Formula; Symmetry; Functional; Result
Ba2Ir2GaSn3; Cm; r2SCAN; "Ba 5p electron count per atom (filled states) 6.0; centroid of the occupied Ba 5p PDOS (E_F = 0) -13.77 eV; Ir 5d electron count per atom (filled states) 8.3; centroid of the occupied Ir 5d PDOS (E_F = 0) -2.39 eV; Ga 4s electron count per atom (filled states) 1.3; centroid of the occupied Ga 4s PDOS (E_F = 0) -6.39 eV"
LiHfPtIn; F4̄3m, no. 216; r2SCAN; effective mass of electrons 1.20 m_e